1. Sr2TiGeO6 (P4/mmm): r²SCAN+rVV10 net magnetization 0.0 μB/atom